Simulation summary

Within PBE+D3(BJ), ordered Mg0.5Zn0.5Ga0.5Al1.5O4 (R3m) is found to have a mixing energy relative to Zn2GaAl3O8 and Mg2GaAl3O8 in the R-3m structure of -1.532 meV/atom.